Calculated properties

| formula | space group | case | method | remark | result |
|---|---|---|---|---|---|
| scandium titanium ruthenium boride ScTiRu6B | P4/nmm | - | r2SCAN | - | optical reflectance for 589 nm light 59.63 %; extinction coefficient κ (λ = 589 nm) 3.779; n(193 nm) 1.184; extinction coefficient κ (λ = 193 nm) 2.382 |
| ScGe2BiTe5 | P3m1 | -3% (0001) biaxial strain | rev-vdW-DF2 | - | atomic volume 29 Å3/atom |
| calcium tungsten indium oxide Ca2WInO6 | Fm-3m | pressurized to 2 GPa | LAK | doubtful: the average over energy may be far from the value at the Fermi level itself, and can even change the other way | DOS near EF (about ±0.2 eV) 0.728 states/eV per atom |
| GdSH | P-6m2 | - | LDA (VWN) | - | electron effective mass 0.73 m₀ |
| cadmium disulfate | P-1 | - | PET-OMat-S (machine-learned potential) | - | arithmetic mean of the Voigt and Reuss shear moduli 12.19 GPa; polycrystalline Young's modulus (Hill) 31.65 GPa; Hill-averaged Poisson ratio 0.299; longitudinal wave speed cL in a polycrystal 3.813 km s⁻¹; transverse acoustic velocity vT in polycrystalline form 2.043 km s⁻¹; Debye temperature from elastic constants 267.3 K |
| cadmium zinc bismuth antimonide CdZn2BiSb | P-3m1 | -1.5% (0001) biaxial strain | r2SCAN | - | out-of-plane strain ε⊥ for the (0001) orientation 1.195 % |
| lanthanum cobalt silicide LaCo4Si | Cmmm | - | MACE-MPA-0 (machine-learned potential) | - | wavenumber of the lowest-lying optical phonon at the Brillouin zone centre (negative if imaginary) 76.22 cm⁻¹ |
| FeCo3Ni intermetallic | P21/m | in the FeCo3Pt lattice | PBEsol | - | net spin moment 1.7 μB/atom |
| Cd3In2Al intermetallic | Cmmm | -1.2% (001) biaxial strain | r2SCAN | - | longest In bond length in the first coordination shell 3.672 Å; out-of-plane strain ε⊥ for the (001) orientation 1.133 % |
| C2Cl3N | Cmc21 | pressurized to 3 GPa | rVV10 | - | atomic volume 17 Å3/atom |
| TaW7 intermetallic | P4/mmm | - | N12 | - | heat of formation -0.1 eV/atom |
| LaGaSbBi | C2221 | - | PET-MAD-S 1.6 (machine-learned potential) | - | wavenumber of the lowest-lying optical phonon at the Brillouin zone centre (negative if imaginary) 29.14 cm⁻¹ |
| zirconium ruthenium germanide Zr2RuGe2 | P4/mbm | ε_[110] = +0.5%, uniaxial | r2SCAN | - | length of lattice vector a 6.488 Å; c-axis lattice parameter 4.161 Å; mass per unit volume 8.132 g/cm^3; average nearest-neighbor distance 2.592 Å; min. Zr–1NN distance 2.709 Å; longest Zr bond length in the first coordination shell 3.399 Å |
| sodium gold selenide NaAuSe | P63/mmc | - | PET-MAD-S 1.6 (machine-learned potential) | without LO-TO splitting | ω_max(Γ) 162 cm⁻¹ |
| Pd2Ni2GeSi | P4mm | - | r2SCAN | - | DOS near EF (about ±0.2 eV) 0.147 states/eV per atom |
| silver zinc aluminum telluride AgZn2AlTe4 | I-42m | - | PBEsol | - | elastic tensor component C33 67.46 GPa; elastic tensor component C44 28.11 GPa; Hill-averaged Poisson ratio 0.318; longitudinal wave speed cL in a polycrystal 3.737 km s⁻¹; transverse acoustic velocity vT in polycrystalline form 1.930 km s⁻¹; Debye temperature from elastic constants 209.6 K |
| FeMoSe4Cl | P4/nmm | - | r2SCAN+rVV10 | doubtful | wavenumber of the lowest-lying optical phonon at the Brillouin zone centre (negative if imaginary) -51.94 cm⁻¹ |
| CaAg2S4 | I41/a | - | optPBE-vdW | - | atomic volume 22 Å3/atom |
| titanium iron boride TiFe2B4 | Immm | - | PBEsol | - | mass per unit volume 5.944 g/cm^3; average nearest-neighbor distance 1.933 Å; length of lattice vector a 2.965 Å; b 3.050 Å; mean distance between the iron site and the 7 closest atoms 2.149 Å |
| Y2Zr2O7 | Fd-3m | +2.4% uniaxial strain along [001] | r2SCAN | - | energy difference ΔE with respect to the unstrained lattice 6.011 meV per atom; axial stress under uniaxial loading (tensile positive) 6.353 GPa |
| ScPtCo2 intermetallic | P4/mmm | ferromagnetic alignment | HSE06 | doubtful: the cells may be in different spin or electronic states, so their differences needn't come from the stated change | DOS near EF (about ±0.4 eV) 0.146 states/eV per atom; spin polarization P close to the Fermi level 0.72 % |
| Y3Mn4Ge4 | Immm | - | PBEsol | - | DOS near EF (about ±0.4 eV) 0.843 states/eV per atom; spin polarization P close to the Fermi level -26.97 %; maximum atom-resolved spin moment 2.371 μB |
| plutonium ruthenium carbide PuRu3C | Pm-3m | - | LDA | - | heat of formation -0.1 eV/atom |
| SrCaLa2CoTe2O12 | R3 | - | r2SCAN | - | heat of formation -2.4 eV/atom |
| C4H12Si | Pnma | pressurized to 4 GPa | HSE06+D3 | - | calculated minimum direct band gap 7.944 eV |
| vanadium tetrafluoride | P21/c | ferromagnetic order | r2SCAN+D3(BJ) | - | net spin moment 0.2 μB/atom |
| NiPdZn10 intermetallic | Imm2 | under uniaxial strain of +2.25% in the [010] direction, other dimensions fixed | PBEsol+DMFT | - | max. long-lived d moment (PM state) 0.037 μB; largest instantaneous d-shell moment m_inst 0.874 μB; mass enhancement factor 1.055 |
| niobium molybdenum selenide NbMoSe5 | P21/m | - | rev-vdW-DF2 | - | mass per unit volume 6.411 g/cm^3; average nearest-neighbor distance 2.528 Å; length of lattice vector a 9.353 Å; b 3.440 Å; c-axis lattice parameter 10.27 Å; β (conventional cell) 113.8 deg |
| Sr2ZnPBi | Cmc21 | pressurized to 4 GPa | HSE12 | - | calculated electronic band gap 0.6 eV |
| Hf4B3C | Pm-3m | - | r2SCAN | - | optical reflectance for 589 nm light 55.23 %; n(589 nm) 1.616; n(193 nm) 1.977; extinction coefficient κ (λ = 193 nm) 1.754 |
| Ni5In2Pb intermetallic | I4/mmm | - | PET-OMat-S (machine-learned potential) | - | heat of formation 0.1 eV/atom |
| V2MoNi | P4/mmm | - | rSCAN | - | DOS near EF (about ±0.2 eV) 1.242 states/eV per atom; Fermi velocity averaged over the Fermi surface 2.415 10⁵ m/s |